Simulation summary

WC run on ZrS₂, sheet, ε = +1.5% along the shortest lattice translation, zero transverse strain finished: ionization potential = 6.3 eV